DFT results

| formula | symmetry | case | method | remark | result |
|---|---|---|---|---|---|
| β-Si3N4 | - | Re-on-Si substitution, net spin 2 μB at charge +1 and 1 μB at charge 0 | r2SCAN meta-GGA | such values missed their lab check | relaxation energy (charge +1, from the geometry of charge 0) 0.61 eV; Huang Rhys factor (charge +1, from the geometry of charge 0) 14; effective phonon energy (charge +1, along the +1/0 configuration coordinate) 33 meV; relaxation energy (charge 0, from the geometry of charge +1) 0.60 eV; Huang Rhys factor (charge 0, from the geometry of charge +1) 13; effective phonon energy (charge 0, along the +1/0 configuration coordinate) 33 meV |
| diamond cubic Si | Fd-3m | substitutional Ni atom, net spin 1 μB at charge -1 and 2 μB at charge -2 | HSE06 hybrid DFT | the spin is unsure; such values missed their lab check | relaxation energy (charge -1, from the geometry of charge -2) 0.13 eV; Huang Rhys factor (charge -1, from the geometry of charge -2) 6.2; effective phonon energy (charge -1, along the -1/-2 configuration coordinate) 21 meV; relaxation energy (charge -2, from the geometry of charge -1) 0.13 eV; Huang Rhys factor (charge -2, from the geometry of charge -1) 6.6; effective phonon energy (charge -2, along the -1/-2 configuration coordinate) 20 meV |
| InGaZnO4 | P2/m | Co-on-Ga substitution, with its cations ordered, net spin 4 μB at charge 0 and 3 μB at charge -1 | HSE06 hybrid DFT | such values missed their lab check | relaxation energy (charge 0, from the geometry of charge -1) 1.03 eV; Huang Rhys factor (charge 0, from the geometry of charge -1) 25; effective phonon energy (charge 0, along the 0/-1 configuration coordinate) 36 meV; relaxation energy (charge -1, from the geometry of charge 0) 1.04 eV; Huang Rhys factor (charge -1, from the geometry of charge 0) 27; effective phonon energy (charge -1, along the 0/-1 configuration coordinate) 34 meV |
| wurtzite AlN | P63mc | interstitial H, net spin 0 μB at charge +1 and 1 μB at charge 0, in a metastable form at charge +1 | r2SCAN meta-GGA | one charge is never the lowest (negative U); from an extrapolated curve; such values missed their lab check | relaxation energy (charge 0, from the geometry of charge +1) 2.66 eV |
| 4H-SiC | P63mc | interstitial B, net spin 0 μB at charge +1 and 1 μB at charge 0, in a metastable form at charge +1 | HISS | one charge is never the lowest (negative U); such values missed their lab check | relaxation energy (charge +1, from the geometry of charge 0) 0.55 eV; Huang Rhys factor (charge +1, from the geometry of charge 0) 8.6; effective phonon energy (charge +1, along the +1/0 configuration coordinate) 58 meV; relaxation energy (charge 0, from the geometry of charge +1) 0.48 eV; Huang Rhys factor (charge 0, from the geometry of charge +1) 7.5; effective phonon energy (charge 0, along the +1/0 configuration coordinate) 58 meV |
| alpha-quartz SiO2 | - | Hf–H defect pair (Hf_Si–H_i), net spin 0 μB at charge +1 and 1 μB at charge 0 | HISS | one charge is never the lowest (negative U); such values missed their lab check | relaxation energy (charge +1, from the geometry of charge 0) 1.98 eV; Huang Rhys factor (charge +1, from the geometry of charge 0) 69; effective phonon energy (charge +1, along the +1/0 configuration coordinate) 25 meV; relaxation energy (charge 0, from the geometry of charge +1) 1.66 eV; Huang Rhys factor (charge 0, from the geometry of charge +1) 55; effective phonon energy (charge 0, along the +1/0 configuration coordinate) 25 meV |
| m-HfO2 | - | Sr-on-Hf substitution, net spin 1 μB at charge -1 and 0 μB at charge -2 | DD-r2SCAN | one charge is never the lowest (negative U); from an extrapolated curve; such values missed their lab check | relaxation energy (charge -1, from the geometry of charge -2) 1.37 eV; Huang Rhys factor (charge -1, from the geometry of charge -2) 42 |
| wurtzite GaN | - | B–vacancy defect pair (B_Ga–V_Ga), net spin 2 μB at charge +1 and 3 μB at charge 0 | HISS | the same atoms are lower as another defect; may be a broken-symmetry spin state; the spin is unsure; such values missed their lab check | relaxation energy (charge +1, from the geometry of charge 0) 0.71 eV; Huang Rhys factor (charge +1, from the geometry of charge 0) 17; effective phonon energy (charge +1, along the +1/0 configuration coordinate) 36 meV; relaxation energy (charge 0, from the geometry of charge +1) 0.63 eV; Huang Rhys factor (charge 0, from the geometry of charge +1) 15; effective phonon energy (charge 0, along the +1/0 configuration coordinate) 36 meV |